{"compound": "AgInS2", "space_group": "P-4m2", "method": "r2SCAN", "energy relative to the I-42d order [meV/atom]": 10.64}